First-principles data

rVV10 predicts that VClBr3 (Pmn21) (at 4 GPa) has a cell volume per atom of 25.9 A^3/atom. MACE-MPA-0 (machine-learned potential) predicts that PbSi$_{7}$C$_{2}$Ge$_{6}$ (Imm2) has a wavenumber of the lowest-lying optical phonon at the Brillouin zone centre (negative if imaginary) of 36.06 cm-1. r2SCAN meta-GGA gives Hf$_{2}$Nb$_{3}$V$_{3}$S$_{12}$ (P1) a conduction-band effective mass of 0.98 m₀. vdW-DF3-opt1 gives Na$_{2}$CdSnS$_{4}$ (I$\bar{4}$) an enthalpy of formation of -0.88 eV/atom. HISS gives Ir$_{5}$Al$_{4}$Ge (P4/mmm) (uniaxial strain ε = +1% along [110]) a calculated electronic band gap of 0.00 eV. DFT (PBEsol) gives CsOsF6 (R-3) a G$_{VRH}$ of 5.76 GPa, a Hill-averaged Young's modulus of 14.43 GPa, an elastic constant C$_{11}$ of 19.61 GPa, an elastic constant C$_{12}$ of 4.46 GPa, an elastic constant C$_{13}$ of 3.74 GPa and an elastic constant C$_{33}$ of 24.82 GPa. PET-OMat-S (machine-learned potential) gives Cu$_{2}$CdSiSe$_{4}$ (Pmn2$_{1}$) (uniaxial strain ε = +2% along [100]) (remark: without LO-TO splitting) a highest optical phonon frequency at Γ of 389 cm-1. PET-OMAD-S (machine-learned potential) predicts that Y3PdIn2 (P-3m1) (remark: without LO-TO splitting) has a highest optical phonon frequency at Γ of 172 cm-1. TASK predicts that CsRb$_{2}$RhF$_{6}$ (R$\bar{3}$) (remark: doubtful) has a conduction-band effective mass of 4.00 m₀. HSE06 hybrid DFT gives Pt$_{10}$CuNi (Imm2) a total magnetic moment per atom of 0.49 μ_B/atom. PET-MAD-S 1.6 (machine-learned potential) gives TaNbMoSi6 (P2) a wavenumber of the lowest-lying optical phonon at the Brillouin zone centre (negative if imaginary) of 154.8 cm-1. optB88-vdW gives Cd$_{2}$Ga$_{2}$S$_{5}$ (P$\bar{3}$m1) an enthalpy of formation of -0.73 eV/atom. r2SCAN meta-GGA gives GaAl$_{5}$N$_{3}$P$_{3}$ (P3m1) an a-axis lattice constant of 3.476 Å, a lattice constant c of 17.11 Å, a calculated density of 3.148 g/cm3 and an average nearest-neighbor distance ⟨d$_{NN}$⟩ of 2.032 Å. PET-OMat-S (machine-learned potential) gives LiFeF6 (R-3) a G$_{VRH}$ of 16.46 GPa, a Hill-averaged Young's modulus of 39.47 GPa, an elastic constant C$_{11}$ of 41.26 GPa, an elastic constant C$_{12}$ of 2.71 GPa, an elastic constant C$_{13}$ of 16.16 GPa and an elastic constant C$_{33}$ of 50.36 GPa. PET-OMat-S (machine-learned potential) predicts that Li$_{6}$AsBi (P$\bar{6}$m2) has a cell volume per atom of 18.6 A^3/atom. DFT (PBEsol) gives CsAg$_{3}$Br$_{4}$ (Pm$\bar{3}$m) a calculated electronic band gap of 0.73 eV. PBEsol+SOC gives ZnAg (P$\bar{3}$m1) a density of states within about 0.2 eV of the Fermi energy of 0.281 states/eV per atom and a Fermi-surface average of v$_{F}$ of 10.02 10⁵ m/s. vdW-DF3-opt1 gives ScNbO4 (P21/c) a cell volume per atom of 11.8 A^3/atom. HSE06 hybrid DFT predicts that barium pernitride (C2/c) has a wavenumber of the lowest-lying optical phonon at the Brillouin zone centre (negative if imaginary) of 78.64 cm-1. LDA+U predicts that Sr2CoZnO2Se2 (P3m1) (-1.5% uniaxial strain along [11-20]) (remark: not the ground state) has a total magnetic moment per atom of 0.38 μ_B/atom. PET-OMAD-S (machine-learned potential) predicts that Pb$_{3}$Sn$_{2}$Se$_{2}$Te$_{3}$ (R3m) has a G$_{VRH}$ of 23.17 GPa, a Hill-averaged Young's modulus of 59.08 GPa, an elastic constant C$_{11}$ of 73.00 GPa, an elastic constant C$_{12}$ of 22.19 GPa, an elastic constant C$_{13}$ of 36.03 GPa and an elastic constant C$_{33}$ of 59.23 GPa. HSE06 hybrid DFT gives Hf$_{2}$Sn (I4/mmm) a cell volume per atom of 21.8 A^3/atom. r2SCAN+SOC predicts that W$_{4}$CuAl$_{3}$ (P3m1) has a density of states within about 0.2 eV of the Fermi energy of 0.521 states/eV per atom. revTPSS predicts that Ag$_{2}$CaSnCl$_{6}$ (R3) has a conduction-band effective mass of 1.86 m₀. HSE06 hybrid DFT predicts that CrSnS$_{2}$ (R$\bar{3}$m) (remark: not the ground state) has a density of states within about 0.2 eV of the Fermi energy of 0.126 states/eV per atom, a spin polarization near the Fermi level of 3.41 % and a largest local magnetic moment (spin contribution) of 2.932 Bohr magnetons. PBEsol+DMFT gives V$_{3}$As (Pm$\bar{3}$n) (at the lattice parameters of V$_{3}$P) a calculated electronic band gap of 0.00 eV. In experiments on unstrained V3As (A15, Pm-3n), the band gap is 0 eV (a metal, no gap). PET-MAD-S 1.6 (machine-learned potential) gives Ca$_{2}$RuIrGaSi (Pmm2) an enthalpy of formation of -0.68 eV/atom. LAK predicts that TiCoCuIn (F$\bar{4}$3m) has a calculated electronic band gap of 0.00 eV. optB86b-vdW gives ScZn$_{2}$Al (P4/mmm) a cell volume per atom of 16.6 A^3/atom. r2SCAN meta-GGA gives Na$_{2}$AgCl$_{3}$ (Immm) ((001) in-plane biaxial strain of +2%) (remark: without LO-TO splitting) a highest optical phonon frequency at Γ of 180 cm-1. PET-OMat-S+D3(BJ) (machine-learned potential) gives InAl$_{7}$As$_{5}$Sb$_{3}$ (R3m) a wavenumber of the lowest-lying optical phonon at the Brillouin zone centre (negative if imaginary) of 26.13 cm-1. optB88-vdW predicts that VPd$_{7}$ (I4/mmm) (uniaxial strain ε = +2% along [110]) has a density of states within about 0.2 eV of the Fermi energy of 0.986 states/eV per atom.